rock-salt SrO (space group Fm-3m), on the r2SCAN structure
functional: r2SCAN0
calculated VBM–CBM gap: 5.8 eV
measured: band gap 5.8 eV

orthorhombic gadolinium ferrite
functional: LAK
polycrystalline shear modulus G: 83.5 GPa
E (polycrystalline average): 217 GPa
isotropic Poisson's ratio: 0.297
elastic constant C11: 273 GPa
elastic constant C12: 134 GPa
elastic constant C13: 127 GPa